According to GGA-PBE, Mg3Cu2O5 (I4/mmm) has a near-Fermi-level density of states (DOS, window half-width ≈ 0.2 eV) of 0.282 states/eV per atom, a GH of 89.22 GPa, a Hill-averaged Young's modulus of 224.0 GPa, a C11 of 282.6 GPa, a C12 of 70.37 GPa and a C13 of 101.0 GPa.

At the HSE06 level, a two-dimensional crystal of PbO (lead(II) oxide) shows a calculated band gap of 3.32 eV.

At the PET-OMat-S (machine-learned potential) level, Ti2NbVO8 (Immm, no. 71) shows an average volume per atom of 11.2 Å^3/atom.

At the GFN1-xTB (tight binding) level, ordered Sn0.375Si0.125Ge0.5 (P-43m, no. 215) (-0.8% isotropic strain within the (001) plane) shows an average volume per atom of 26.5 Å^3/atom.

According to CHGNet 0.3.0 (machine-learned potential), Na2MnFeF6 (C2/m, no. 12) (remark: not the ground state) has an average volume per atom of 12.7 Å^3/atom.

At the SevenNet-l3i5 (machine-learned potential) level, NiPdSn8 (C222) shows an average volume per atom of 24.0 Å^3/atom.

According to GGA-PBE, ZnO (zinc oxide) (R-3m, no. 166) (at the lattice parameters of NiO) has a highest zone-center phonon frequency of the computed cell of 556.0 1/cm.

At the MACE-MPA-0+D3(BJ) (machine-learned potential) level, Al2S3 (aluminum sulfide) (Cc, no. 9) (-4.5% isotropic strain within the (001) plane) shows an E_strained − E_unstrained of 32.58 meV/atom and a half-trace of the in-plane stress tensor (compression negative) of -6.007 GPa.

At the revPBE level, NbW4MoC6 (P-6m2) (-1% biaxial strain in the (0001) plane) shows a near-Fermi-level density of states (DOS, window half-width ≈ 0.4 eV) of 0.259 states/eV per atom.

According to GGA-PBE, NaGa4 (I4/mmm, no. 139) (-1.2% isotropic strain within the (001) plane) (remark: without LO-TO splitting) has a highest-frequency Γ mode without LO–TO splitting of 235 1/cm.

According to r²SCAN, ZrNbN2 (P4/mmm, no. 123) has an average volume per atom of 11.4 Å^3/atom.

At the PET-OMat-S (machine-learned potential) level, RhCo (P-6m2, no. 187) (+1% isotropic strain within the (0001) plane) shows a lowest optical phonon frequency at Γ (imaginary shown as negative) of 160.6 1/cm.

At the GGA-PBE level, KTaO3 (potassium tantalate) (Pm-3m, no. 221) shows an average electron effective mass of 0.41 m₀. Measurements on KTaO3 (Pm-3m) find an electron mass of 0.8 m_e (perovskite, density-of-states, Seebeck coefficient).

According to PET-OMat-S (machine-learned potential), NiAgCu4Al2 (R3m, no. 160) has an enthalpy of formation of -0.15 eV per atom.

At the GGA-PBEsol level, Zn5S3Te2 (R3m) (-1% uniaxial strain along [11-20]) shows an average volume per atom of 22.4 Å^3/atom.

According to LDA, NbMoS4 (P-6m2) (-0.5% uniaxial strain along [1-100]) has an average volume per atom of 17.5 Å^3/atom.